Computed values

- gaseous SnH3I, name: trihydridoiodotin: binary-encounter-Bethe (BEB) theory on Hartree-Fock orbitals with an ωB97M-V threshold (remark: this method missed its lab check) σ_max (total electron-impact ionization) 10.9 Å²
- gaseous HfCp(NH2), name: amido(cyclopentadienyl)hafnium: binary-encounter-Bethe (BEB) theory on G0W0 levels//ωB97X-D3(BJ) (remark: not checked against measurements; spin-contaminated) rate coefficient for ionization by electron impact (Maxwell–Boltzmann distribution, k_BT_e = 2 eV) 3.1e-15 m³/s, rate coefficient for ionization by electron impact (Maxwell–Boltzmann distribution, k_BT_e = 3 eV) 1.3e-14 m³/s, rate coefficient for ionization by electron impact (Maxwell–Boltzmann distribution, k_BT_e = 5 eV) 5.3e-14 m³/s, rate coefficient for ionization by electron impact (Maxwell–Boltzmann distribution, k_BT_e = 10 eV) 1.9e-13 m³/s
- fluorinated m-ZrO2(-111) with 18.0 F/nm², reaction Zr(PEt3)2* + 4 F* → Zr vacancy + ZrF4(PEt3)2(g) at a top Zr atom (originally bonded to 6 F; already out on the surface, 6.4 Å from its lattice site), rebuilt surface geometry, in-plane cell area 1.33 nm²: r²SCAN+rVV10 (remark: not checked against measurements; crowded by its periodic images; the surface has many rebuilt forms, and lower ones may exist; the surface is metastable, as it has a lower form) desorption energy (E_des) of the etch product 4.24 eV
- non-crystalline In-Ga oxide of metal composition In:Ga = 1:1, O atom (bonded to 2 In and 1 Ga; 2.78 Å from the defect) at an O vacancy (charge 0; the missing O was bonded to 1 In and 2 Ga; nearest metals In at 1.3 Å, Ga at 1.6 Å, In at 3.5 Å, Ga at 3.5 Å and Ga at 3.5 Å): DFT-r2SCAN (remark: not checked against measurements; a learned potential made the glass; includes a lasting rearrangement of the glass; with the core hole its sign may differ) ΔEB(O 1s, initial state) with respect to the pristine-film O average 0.05 eV, initial-state ΔBE(O 1s) vs. the same atom without the defect 0.23 eV
- Mg/Ta co-substituted wurtzite AlN with cation-site fractions of 25% Mg and 12.5% Ta, (0001)-oriented film at -3% epitaxial strain, biaxial, one Al30Mg12Ta6N48 special quasirandom structure, uniform switching through the hexagonal layered (h-BN-type) phase: HSE06 on r²SCAN+rVV10 geometries (remark: not checked against measurements) ferroelectric switching energy barrier 455.4 meV per formula unit
- SiO2 on Si0.75Ge0.25(001) strained to Si, Si atom (bonded to 1 H at 1.47 Å, 2 O at 1.62 to 1.76 Å and 1 Si at 2.31 Å; bonded to the added H; 0.2 Å into the Si0.75Ge0.25 from the interface) at interstitial H (charge +1; 0.4 Å into the amorphous SiO2 from the interface) in a stack: PBEsol ΔSCF on HSE06 geometries (remark: atoms' shifts narrowly missed their lab check; one small model of the interface; the alloy is an ordered stand-in; includes a wider rearrangement of the stack; the frozen core made Si's shifts 12% too large in test molecules) Si 2p core-level shift relative to the same atom in the defect-free structure 0.47 eV, initial-state contribution to the Si 2p core-level shift relative to the same atom without the defect 0.62 eV, contribution of final-state screening to the silicon 2p XPS shift compared with the same atom without the defect -0.15 eV
- β-Ga2O3, defect pair of a Ca-on-Ga substitution and a Si-on-Ga substitution, charge 0, at a 6-fold site of Ga and a 4-fold site of Ga, C1 symmetry, local vibrational mode: the 3rd highest of 4, mainly a stretch of O-Si: HSE06 at r²SCAN's lattice (remark: its lab check passed, but had no case like this; may lie within the host's longitudinal optical band) harmonic vibrational frequency 862 1/cm
- hydroxylated monoclinic HfO2(-111), with 2.3 terminal OH and 2.3 bridging OH per nm², band of the antisymmetric Si-C stretch of CH3 bonded to Si (mixed with the rock of CH3 bonded to Si; 2 modes per cell) at the reacting site after the step O-H* + SiMe3Cl → O-SiMe3* + HCl, 1.3 nm² cell: r²SCAN+rVV10 (remark: not checked against measurements; the product may have lower forms) out-of-plane IR intensity per cell 0.4 km/mol